{"compound": "tetragonal hafnium silicate", "space_group": "I4₁/amd, no. 141", "system": "Al dopant on a Si site (AlSi), charge +1, spin 1, about C2 symmetry, nucleus: O with 1 Si at 1.63 Å and 2 Hf at 2.11 to 2.32 Å, 2.79 Å from the atom with the most spin, mean of 2 alike", "method": "PBEsol on HSE06 geometries", "remark": "a lower, rearranged state exists; not a gapped ground state in this method", "¹⁷O hyperfine coupling (Axx + Ayy + Azz)/3 [MHz]": -1.20, "¹⁷O anisotropic HFCC A_aniso (A∥ = A_iso + 2A_aniso) [MHz]": -2.20, "eQV_zz/h at the ¹⁷O nucleus [MHz]": 2.36, "spin-up minus spin-down electron count in the atom's Voronoi cell [electrons]": 0.037}
{"compound": "magnesium oxide", "system": "C dopant on an O site (CO), charge -1, spin 1/2, about D3d symmetry, nucleus: O with 6 Mg at 2.07 to 2.17 Å, 3.02 Å from the atom with the most spin, mean of 6 alike", "method": "r2SCAN on HSE06 geometries", "remark": "in a test radical the isotropic part was over 25% off the all-electron value", "¹⁷O hyperfine coupling (Axx + Ayy + Azz)/3 [MHz]": -14.7, "¹⁷O anisotropic HFCC A_aniso (A∥ = A_iso + 2A_aniso) [MHz]": -4.12}
{"compound": "corundum (alumina)", "system": "Zr dopant on an Al site (ZrAl), charge 0, spin 1/2, about C1 symmetry, nucleus: O with 3 Al at 1.80 to 1.95 Å and 1 Zr at 2.07 Å, 2.07 Å from the atom with the most spin", "method": "HSE", "¹⁷O hyperfine coupling (Axx + Ayy + Azz)/3 [MHz]": -0.95, "¹⁷O anisotropic HFCC A_aniso (A∥ = A_iso + 2A_aniso) [MHz]": -6.32, "eQV_zz/h at the ¹⁷O nucleus [MHz]": 2.30, "η": 0.32, "spin-up minus spin-down electron count in the atom's Voronoi cell [electrons]": 0.067, "integrated p spin density inside the atomic PAW sphere [electrons]": 0.016}
{"compound": "rutile titanium dioxide", "space_group": "P4₂/mnm, no. 136", "system": "Ga dopant on a Ti site (GaTi), charge +1, spin 1, about Cs symmetry, nucleus: O with 3 Ti at 1.92 to 2.02 Å, 2.75 Å from the atom with the most spin, mean of 4 alike", "method": "HSE", "¹⁷O hyperfine coupling (Axx + Ayy + Azz)/3 [MHz]": -1.68, "¹⁷O anisotropic HFCC A_aniso (A∥ = A_iso + 2A_aniso) [MHz]": -1.87, "eQV_zz/h at the ¹⁷O nucleus [MHz]": 1.69, "η": 0.75, "spin-up minus spin-down electron count in the atom's Voronoi cell [electrons]": 0.019, "s contribution to the site's PAW-sphere spin magnetisation [electrons]": 0.001}
{"compound": "monoclinic hafnium oxide", "system": "Mo dopant on a Hf site (MoHf), charge -3, spin 1/2, about C1 symmetry, nucleus: O with 3 Hf at 2.08 to 2.14 Å, 2.77 Å from the atom with the most spin", "method": "DD-PBE0 on HSE06 geometries", "remark": "this charge is never the stable one", "¹⁷O hyperfine coupling (Axx + Ayy + Azz)/3 [MHz]": -18.6, "¹⁷O anisotropic HFCC A_aniso (A∥ = A_iso + 2A_aniso) [MHz]": -3.13, "eQV_zz/h at the ¹⁷O nucleus [MHz]": 1.55, "spin-up minus spin-down electron count in the atom's Voronoi cell [electrons]": 0.028}
{"compound": "quartz (silica)", "space_group": "P3₂21, no. 154", "system": "As–B complex (AsSi–BSi), charge -1, spin 1/2, about C1 symmetry, nucleus: O with 1 B at 1.46 Å and 1 Si at 1.60 Å, 3.9 Å from the atom with the most spin", "method": "HSE", "remark": "this charge is never the stable one", "¹⁷O hyperfine coupling (Axx + Ayy + Azz)/3 [MHz]": -5.20, "¹⁷O anisotropic HFCC A_aniso (A∥ = A_iso + 2A_aniso) [MHz]": -4.93, "eQV_zz/h at the ¹⁷O nucleus [MHz]": -5.74, "η": 0.38, "spin-up minus spin-down electron count in the atom's Voronoi cell [electrons]": 0.027, "s contribution to the site's PAW-sphere spin magnetisation [electrons]": 0.001}
{"compound": "baddeleyite (zirconia)", "system": "C dopant on an O site (CO), charge +3, spin 1/2, on the O site with 3 Zr at a mean 2.09 Å, about C1 symmetry, nucleus: O with 1 C at 1.38 Å and 2 Zr at 2.21 to 2.23 Å, 1.38 Å from the atom with the most spin", "method": "r2SCAN on HSE06 geometries", "remark": "in a test radical the isotropic part was over 25% off the all-electron value", "¹⁷O hyperfine coupling (Axx + Ayy + Azz)/3 [MHz]": -19.9, "¹⁷O anisotropic HFCC A_aniso (A∥ = A_iso + 2A_aniso) [MHz]": -17.7}
{"compound": "sinoite (disilicon dinitride oxide)", "system": "Al dopant on a Si site (AlSi), charge 0, spin 1/2, about C1 symmetry, nucleus: O with 1 Si at 1.59 Å and 1 Al at 1.69 Å, 2.88 Å from the atom with the most spin", "method": "PBEsol on HSE06 geometries", "¹⁷O hyperfine coupling (Axx + Ayy + Azz)/3 [MHz]": 0.10, "¹⁷O anisotropic HFCC A_aniso (A∥ = A_iso + 2A_aniso) [MHz]": -5.12, "eQV_zz/h at the ¹⁷O nucleus [MHz]": -2.97, "spin-up minus spin-down electron count in the atom's Voronoi cell [electrons]": 0.031}
{"compound": "monoclinic ordered Hf₀.₅Zr₀.₅O₂", "space_group": "Pc, no. 7", "system": "C–vacancy complex (CO–VO), polar orthorhombic phase, Hf and Zr in alternate (001) planes, charge +3, spin 1/2, on the O site with 1 Hf and 2 Zr at a mean 2.11 Å and the O site with 2 Hf and 1 Zr at a mean 2.11 Å, about C1 symmetry, nucleus: O with 2 Hf at 2.11 to 2.26 Å and 2 Zr at 2.15 to 2.29 Å, 2.64 Å from the atom with the most spin", "method": "r2SCAN on HSE06 geometries", "remark": "in a test radical the isotropic part was over 25% off the all-electron value", "¹⁷O hyperfine coupling (Axx + Ayy + Azz)/3 [MHz]": -14.1, "¹⁷O anisotropic HFCC A_aniso (A∥ = A_iso + 2A_aniso) [MHz]": -3.54}
{"compound": "tetragonal rutile tin dioxide", "system": "C dopant on an O site (CO), charge -1, spin 1/2, about C2v symmetry, nucleus: O with 3 Sn at 2.03 to 2.10 Å, 3.0 Å from the atom with the most spin, mean of 4 alike", "method": "r2SCAN on HSE06 geometries", "remark": "in a test radical the isotropic part was over 25% off the all-electron value", "¹⁷O hyperfine coupling (Axx + Ayy + Azz)/3 [MHz]": -9.68, "¹⁷O anisotropic HFCC A_aniso (A∥ = A_iso + 2A_aniso) [MHz]": -2.61}
{"compound": "cubic indium oxide", "system": "Ga–vacancy complex (GaIn–VIn), charge 0, spin 1/2, on the In site with 6 O at a mean 2.19 Å and the In site with 6 O at a mean 2.19 Å, about C1 symmetry, nucleus: O with 4 In at 2.17 to 2.23 Å, 3.6 Å from the atom with the most spin", "method": "HSE", "¹⁷O hyperfine coupling (Axx + Ayy + Azz)/3 [MHz]": -5.13, "¹⁷O anisotropic HFCC A_aniso (A∥ = A_iso + 2A_aniso) [MHz]": -3.33, "eQV_zz/h at the ¹⁷O nucleus [MHz]": -1.11, "η": 0.63, "spin-up minus spin-down electron count in the atom's Voronoi cell [electrons]": 0.017, "s contribution to the site's PAW-sphere spin magnetisation [electrons]": 0.001}
{"compound": "monoclinic IGZO", "space_group": "P2/m, no. 10", "system": "Mg–vacancy complex (MgZn–VZn), Ga and Zn ordered in rows, charge -1, spin 1/2, about C1 symmetry, nucleus: O with 1 Ga at 1.89 Å and 1 Zn at 1.99 Å, with the most spin", "method": "DD-PBE0 on HSE06 geometries", "remark": "this charge is never the stable one", "¹⁷O hyperfine coupling (Axx + Ayy + Azz)/3 [MHz]": -47.2, "¹⁷O anisotropic HFCC A_aniso (A∥ = A_iso + 2A_aniso) [MHz]": -127, "eQV_zz/h at the ¹⁷O nucleus [MHz]": -13.8, "spin-up minus spin-down electron count in the atom's Voronoi cell [electrons]": 0.853}